{"formula": "rock-salt PbSe", "sg": "Fm-3m", "case": "interstitial Cl", "xc": "DD-RSH-CAM", "closest chlorine–lead distance, charge state -1 [Å]": 2.81}